DFT results

compound & space group & system & method & remark & result \\
\hline
CuAu-I ordered InGaAs2 & P-4m2 & Be on Ga's site next to Be on Ga's site, an ordered alloy & HSE06 & Be_Ga–Be_Ga(-2) can rearrange into a lower defect & E_bind for Fermi energy at the valence band edge (energy cost of separating the pair) -0.30 eV; E_bind for Fermi energy at mid-gap (energy cost of separating the pair) -0.30 eV; E_bind for Fermi energy at the conduction band edge (energy cost of separating the pair) -0.30 eV; E_bind for neutral pair from neutral constituents (energy cost of separating the pair) -0.30 eV \\
Sc2GeO5 & C2/c & (001) surface, ending in half a plane of Sc over O, O, 2 O, Sc, GeO, GeO, Sc, 2 O, O, O and 2 Sc, from the bulk band edges & r2SCAN & - & CBM depth below vacuum 1.0 eV \\
stannite-type Cu2CdSnTe4 & - & substitutional Sb impurity at the Sn site & r2SCAN+rVV10 with HSE06 band edges & - & (0/+) defect level above the top of the valence band 0.36 eV; (0/+) defect level below the bottom of the conduction band 0.34 eV \\
SrxBa1−xTiO3 (x = 0.476) & Pm-3m, #221 & random solid solution & r2SCAN & The cell didn't keep the structure that is given, since the atoms of one kind of site moved 0.11 Å together, so its values are those of a distorted form & mixing enthalpy ΔH_mix 0.6 meV/atom; regular-solution interaction parameter 0.011 eV per shared site; crystallographic density Dx 5.57 g/cm^3; unit-cell volume increase over the Vegard value 1.2 % \\
rock-salt BaTe & Fm-3m & La on Ba's site & HSE06 & - & (0/+) defect level above the top of the valence band 2.26 eV; (0/+) defect level below the bottom of the conduction band 0.04 eV \\
Be2Ge2As3P & C2, #5 & P vacancy & r2SCAN with HSE06 band edges & further charges may be stable & (−/0) defect level above the top of the valence band 0.69 eV; (−/0) defect level below the bottom of the conduction band 0.64 eV \\
Sr2Al2O5 & Ima2, #46 & O self-interstitial & r2SCAN with HSE06 band edges & further charges may be stable & (2−/−) defect level above the top of the valence band 1.58 eV; (2−/−) defect level below the bottom of the conduction band 2.99 eV \\
AuPS4 & P-1 & Ho on Au's site, site 1h at 0.5 0.5 0.5 & HSE06 & 4f levels left out & (0/+) defect level above the top of the valence band 0.07 eV; (0/+) defect level below the bottom of the conduction band 1.80 eV; (−/0) defect level above the top of the valence band 1.69 eV; (−/0) defect level below the bottom of the conduction band 0.18 eV; (2−/−) defect level above the top of the valence band 1.84 eV; (2−/−) defect level below the bottom of the conduction band 0.02 eV \\